Calculated properties

| Formula | Symmetry | Functional | net spin moment [μB/atom] |
|---|---|---|---|
| LiSrCo4Si4 | P4/mmm, no. 123 | r²SCAN | 0.00 |
| Hf4In3C2Cl2 | P-3m1, no. 164 | r2SCAN+rVV10 | 0.00 |
| Li3H2 | P63/mmc, no. 194 | rev-vdW-DF2 | 0.00 |
| KCu4As2 | R-3m, no. 166 | GGA-PBEsol | 0.00 |
| RaHfSeS2 | I4/mcm, no. 140 | r2SCAN+rVV10 | 0.00 |
| Zr2P3S | P4/nmm, no. 129 | r2SCAN+rVV10 | 0.00 |
| CuAlSn2P4 | I-4, no. 82 | r²SCAN | 0.00 |
| Ba2ZnCl6 | P-3, no. 147 | r2SCAN+rVV10 | 0.00 |
| Ca3Ga8 | Immm, no. 71 | r²SCAN | 0.00 |
| Li6Al5H5 | R-3m, no. 166 | r2SCAN+rVV10 | 0.00 |
| BaNiO2 | Cmcm | r2SCAN+U+rVV10 | 0.00 |
| Li4PtH4 | I4/m, no. 87 | r2SCAN+rVV10 | 0.00 |